Computed values

Mg2CdZn3Te6 [P3m1] by GGA-PBEsol -> density of states within about 0.4 eV of the Fermi level 0.375 states/eV per atom
Ti4RuIrSi4 [C2/m] by HISS -> density of states within about 0.4 eV of the Fermi level 0.513 states/eV per atom, shear modulus (Hill average) 107.9 GPa, Young's modulus (Hill average) 275.9 GPa, highest zone-centre vibration of the computed cell 523.1 cm⁻¹, energy of mixing from Ti2IrSi2 and Ti2RuSi2 in the Immm structure 1.389 meV/atom, Poisson's ratio (Hill average) 0.278
Fe2CoNiPd4P4 [I-42m] by WC -> density of states within about 0.4 eV of the Fermi level 0.394 states/eV per atom
CrMo2Ru6Si3 [Immm] by GGA-PBEsol -> density of states within about 0.4 eV of the Fermi level 0.889 states/eV per atom, spin polarisation near the Fermi level 15.23 %, largest spin moment on one atom 2.111 μB
CuPt-type PdAg by MS-B86bl -> density of states within about 0.4 eV of the Fermi level 0.968 states/eV per atom
NaLi2Se9 [Imm2] by LAK -> density of states within about 0.4 eV of the Fermi level 0.275 states/eV per atom
Co2Al2SiGe [Imma] by GAM -> density of states within about 0.4 eV of the Fermi level 0.510 states/eV per atom, spin polarisation near the Fermi level 1.10 %, largest spin moment on one atom 0.103 μB
MgZn7Si4 [P-43m] by r2SCAN+D4 (remark: doubtful) -> density of states within about 0.4 eV of the Fermi level 0.200 states/eV per atom